Calculated properties

Task: estimate the HSE06 ΔSCF on r2SCAN+rVV10 geometries result for a surface O atom (bonded to 4 La; 0.8 Å below the adsorbate-free surface's top heavy atom) beside reacted HCOOH (split into CHO2 (on La) and H (on O)) on La2O3(0001) (hexagonal phase, clean surface) (θ = 0.83 nm⁻²) (remark: its lab check passed, but had no case like this; other products may be lower; a little less sure, as it converged slowly).
Answer: EB(O 1s) (adsorbate-free surface E_vac = 0, calibrated to one experimental line) 532.99 eV